Calculated properties

Within DFT-LDA, a V_Rb⁰ center (6-fold site) in Rb₃RhF₆ (P1̄) (30-atom host supercell) is found to have a total spin moment ms of the cell of 1 Bohr magnetons and a largest atomic spin magnetic moment of 0.262 Bohr magnetons.

I substituting for S (site 2 of 3) in ZrS3 (P21/m) (1 in 24) was studied in rev-vdW-DF2 (remark: doubtful), where its total spin moment ms of the cell equals 0.156 Bohr magnetons and its largest atomic spin magnetic moment equals 0.034 Bohr magnetons.

Within BEEF-vdW, a neutral Cu interstitial in SrCu3O4 (Cmmm) (32-atom cell) is found to have a total spin moment ms of the cell of 3.047 Bohr magnetons and a largest atomic spin magnetic moment of 0.356 Bohr magnetons.

A neutral Ca vacancy (4-fold site) in Ca3NbN3 (Cmcm) (28-atom cell) was studied in HSE06 hybrid DFT (remark: doubtful), where its total spin moment ms of the cell equals 0.000 Bohr magnetons.

A Te_Ta center in ferroelectric lithium metatantalate (R3c) (dopant: Te, 7.14%) was studied in r2SCAN+D3(BJ), where its total spin moment ms of the cell equals 1 Bohr magnetons and its largest atomic spin magnetic moment equals 0.166 Bohr magnetons.

A Ni_Cr center (site 1 of 2) in ScVCr₂O₆ (R3) (1 in every 8 substituted) was studied in r2SCAN+rVV10, where its total spin moment ms of the cell equals 16 Bohr magnetons and its largest atomic spin magnetic moment equals 2.528 Bohr magnetons.

A V_As⁰ center (site 2 of 3) in Ga₆As₅Sb (Pmm2) (24-atom host supercell) was studied in r2SCAN meta-GGA (remark: doubtful: the moment doesn't fit the electron count, so bands are partly filled on this k-mesh), where its total spin moment ms of the cell equals 0.889 Bohr magnetons and its largest atomic spin magnetic moment equals 0.106 Bohr magnetons.

A neutral Cl vacancy (next to 1 Yb) in Cs2YbCl4 (I4/mmm) (35-atom cell) was studied in GGA-PBEsol, where its total spin moment ms of the cell equals 1 Bohr magnetons and its largest atomic spin magnetic moment equals 0.026 Bohr magnetons.

A Tl_Hg center in MgHgZnSe₃ (P3m1) (1 in every 4 substituted) was studied in MVS (remark: doubtful: the moment doesn't fit the electron count, so bands are partly filled on this k-mesh), where its total spin moment ms of the cell equals 0.777 Bohr magnetons and its largest atomic spin magnetic moment equals 0.229 Bohr magnetons.

Within r2SCAN meta-GGA, a Hᵢ⁰ center in La₃SbO₇ (Cmcm) (44-atom host supercell) (remark: doubtful: the cell isn't fully relaxed) is found to have a total spin moment ms of the cell of 1 Bohr magnetons and a largest atomic spin magnetic moment of 0.165 Bohr magnetons.

A V_Nd⁰ center in hexagonal NdH₃O₃ (28-atom host supercell) was studied in HSE06 hybrid DFT, where its total spin moment ms of the cell equals 6 Bohr magnetons and its largest atomic spin magnetic moment equals 2.234 Bohr magnetons.

Within r2SCAN meta-GGA, a V_F⁰ center in BaMnZnF₆ (P312) (27-atom host supercell) is found to have a total spin moment ms of the cell of 14 Bohr magnetons and a largest atomic spin magnetic moment of 4.611 Bohr magnetons.

Within DFT-LDA, a V_I⁰ center in AgC₄NH₃I (P1̄) (60-atom host supercell) is found to have a total spin moment ms of the cell of 0.976 Bohr magnetons and a largest atomic spin magnetic moment of 0.046 Bohr magnetons.

Within HISS, a Mo_Ru center in RuPd₇ (Fm3̄m) (1 in every 4 substituted) (remark: doubtful) is found to have a total spin moment ms of the cell of 16.38 Bohr magnetons and a largest atomic spin magnetic moment of 3.115 Bohr magnetons.

A Pd_Zn center in zincblende zinc monoxide (1 in every 16 substituted) was studied in HSE06 hybrid DFT, where its total spin moment ms of the cell equals 2 Bohr magnetons and its largest atomic spin magnetic moment equals 1.305 Bohr magnetons.

Within TM, a Gd_Ti center in ramsdellite-type titanium(IV) oxide (1 in every 8 substituted) is found to have a total spin moment ms of the cell of 6 Bohr magnetons and a largest atomic spin magnetic moment of 6.569 Bohr magnetons.